Calculated properties

With r2SCAN + T-matrix and Boltzmann transport, we obtain for Pd on Si's site in 4H-SiC (space group P63mc) (4H polytype, hexagonal (h) Si site, charge -1, 3 unpaired electrons, no free-carrier scattering, 1e20 defects/cm³) (remark: this method missed its lab check on dopants that give free carriers; leaves out scattering by the defect's spin or reorientation) an average phonon-defect relaxation rate 1/τ at 2 THz, mass mismatch only of 0.69 ns⁻¹, an average phonon-defect relaxation rate 1/τ at 3 THz, mass mismatch only of 5.1 ns⁻¹, an average phonon-defect relaxation rate 1/τ at 4 THz, mass mismatch only of 31 ns⁻¹, an average phonon-defect relaxation rate 1/τ at 6 THz, mass mismatch only of 370 ns⁻¹, an average phonon-defect relaxation rate 1/τ at 8 THz, mass mismatch only of 86 ns⁻¹ and an average phonon-defect relaxation rate 1/τ at 12 THz, mass mismatch only of 63 ns⁻¹. Calculations on an O atom (in C7H11HfO2; bonded to H and Hf; accepting an H bond from O, donating an H bond to O) of the adsorbed product of the step O-Hf(MeCp)2(OMe)* + H2O → O-Hf(MeCp)(OH)(OMe)* + MeCpH (earlier: Hf(MeCp)2Me(OMe) binds at O-H and loses Me as CH4) on SiO2(101) (α-cristobalite, single SiOH: 4.9 nm⁻²) (θ = 0.61 nm⁻²) with r2SCAN+rVV10 (remark: the product may have lower forms) yield an oxygen–hydrogen bond length of 0.97 Å, an oxygen–hafnium bond length of 1.95 Å, a H-to-acceptor distance in the hydrogen bond received from oxygen of 1.68 Å, a H-bond distance between its own H and the accepting O atom of 1.96 Å and a vertical position with respect to the top non-H surface atom prior to adsorption of 1.4 Å. Calculations on S_O in monoclinic hafnium dioxide (q = +3, S = 1/2, 3-fold coordinated O site with a mean Hf–O distance of 2.08 Å, approximate C1 symmetry) with PBEsol on HSE06 geometries (remark: this charge is never the stable one) yield a summed spin population Σρ(Hf) of 0.06 electrons, a summed spin population Σρ(O) of 0.50 electrons and a summed spin population Σρ(S) of 0.45 electrons. With rev-vdW-DF2, we obtain for the reaction Mo((CH3)3CNH)(NH)* + H* → Mo(NH)* + (CH3)3CNH2* on Mo/N-terminated β-Mo2N(001) (remark: this method puts whole depositions too far uphill; the program warned about an electronic state) a reaction energy with each species adsorbed separately of 1.27 eV.